DFT results

At the rev-vdW-DF2 level, the reaction cyclo[CCH(O)CHCHCHCH]* + O* → cyclo[CCCH(O)CHCHCH]* + OH* on Ru(10-11) (remark: this method missed its lab check) shows an activation barrier from reactants adsorbed at infinite separation of 1.55 eV.